Computed values

MACE-MPA-0 (machine-learned potential) gives VCr₇Fe (Fmm2, #42) a G_VRH of 112.9 GPa, a Hill Young's modulus E_H of 289.2 GPa, a maximum phonon frequency at Γ (simulation cell) of 306.4 cm-1, a ΔH_mix relative to VCr₈ (I4/mmm) and VFe₈ (I4/mmm) of 52.98 meV atom⁻¹, a Poisson's ratio ν_H in the Hill approximation of 0.281 and a longitudinal sound velocity v_l (polycrystalline) of 7.133 km s⁻¹.
HSE06 gives Cd_Al (next to 1 As and 3 P) in Ga₅Al₂P₄As₃ (R3m, #160) (substitution level 1/6) a calculated largest gap near E_F of 1.827 eV and a calculated energy of the lowest unoccupied state relative to the highest occupied state of 0.000 eV.
r²SCAN predicts that CuSnBiSe₃ (P2₁/m, #11) has a m_e* of 0.47 m_e.
r²SCAN gives a sheet of Bi2SSeI2 (remark: doubtful) a valence band maximum below the vacuum level of 6.37 eV.
PBEsol predicts that MgLaIrGe₂ (I4̄m2, #119) has a wavenumber of the lowest-lying optical phonon at the Brillouin zone centre (negative if imaginary) of 91.96 cm-1.
vdW-DF-cx predicts that YAlNb₂O₈ (C2, #5) has an E_form of -3.13 eV atom⁻¹.
r²SCAN predicts that N_S in a sheet of ordered GaSe₀.₅S₀.₅ (substitution level 1/8) has a M_tot per cell of 1 Bohr magnetons and a maximum site-projected spin moment of 0.413 Bohr magnetons.
PBEsol gives Ta_Zn in hexagonal zinc monoselenide (substitution level 1/24) (remark: doubtful: the moment doesn't fit the electron count, so bands are partly filled on this k-mesh) a M_tot per cell of 2.75 Bohr magnetons and a maximum site-projected spin moment of 1.310 Bohr magnetons.
BEEF-vdW gives Ta_Hf (next to 6 N) in Hf₂VCN₂ (P3m1, #156) (substitution level 1/8) (remark: doubtful: the cells may differ in a second way, such as a distortion that only some of them made, so their differences needn't come from the stated change) an electronic density of states near the Fermi level (within about 0.4 eV) of 0.382 states/eV per atom.
rMS-RPBEl gives a RhCo₂Ni(110) slab (P4mm, #99) (5.4 Å slab) (remark: doubtful: it includes the strain energy of another functional's geometry) a surface energy of 2.25 J m⁻².
r²SCAN predicts that a neutral Sr interstitial in Sr2IrPt3Ge4 (P-4m2) (30-atom cell) has a maximum atomic displacement in the host lattice of 1.151 Å.
r²SCAN predicts that a Ti₂CoPd(110) slab (P4/mmm, #123) (4.0 Å slab) (remark: doubtful) has an electronic density of states near the Fermi level (within about 0.2 eV) of 0.812 states/eV per atom, a spin polarization around the Fermi energy of 19.07 % and a maximum site-projected spin moment of 1.109 Bohr magnetons.
evGW0@r2SCAN gives HfZr₂TiS₂O₆ (C2, #5) a calculated bandgap of 3.31 eV.
rVV10 predicts that zirconium disulphide (ZrS₂) (R3̄m, #166) has a harmonic average of the effective mass of holes over crystal directions of 0.768 m_e.
PBEsol predicts that YSc₂Hf₃N₆ (C2/m, #12) has an E_form of -2.06 eV atom⁻¹.
HSE06 gives a NiCuAl₂(110) slab (P4/mmm, #123) (8.2 Å slab) (remark: doubtful) a work function Φ of 4.80 eV.
MS-B86bl gives Zr_Hf in HfTaMn₂ (P4/mmm, #123) (substitution level 1/8) (remark: doubtful: it includes the strain energy of another functional's geometry) a ΔE_sub of 0.29 eV.
r2SCAN+rVV10 gives Hf6HgPb2 (P-62m) a mean atomic volume of 22.1 Å³ per atom.
HSE06 predicts that K_Li in LiSr₂CuO₄ (P4/mmm, #123) (substitution level 1/4) has a calculated energy of the lowest unoccupied state relative to the highest occupied state of 1.735 eV.
PBEsol gives Au_Ru in Ru₂IrCuAl₂ (P4/mmm, #123) (substitution level 1/8) an electronic density of states near the Fermi level (within about 0.4 eV) of 0.807 states/eV per atom.
LDA predicts that an Ag₉Cu(110) slab (P4/mmm, #123) (4.1 Å slab) has a work function Φ of 4.94 eV.
r²SCAN gives Fe₃Ni₄Al (I4/mmm, #139) a mean atomic volume of 11.4 Å³ per atom.
HSE06 predicts that SnCd₃SSe₃ (Fmm2, #42) has a calculated bandgap of 0.00 eV.
HSE06+D3 predicts that a sheet of Sb₂STe₂ (Pm, #6) (2-layer) (remark: doubtful) has a CBM depth below vacuum of 4.71 eV.